First-principles data

crystal  system  method  remark  vertical defect-to-conduction-band transition energy, initial charge -1 [eV]
monoclinic HfO2  interstitial rhodium atom, net spin 1 μB at charge 0 and 0 μB at charge -1  HSE06 hybrid DFT  one charge is never the lowest (negative U); such energies were too low in their lab check  2.89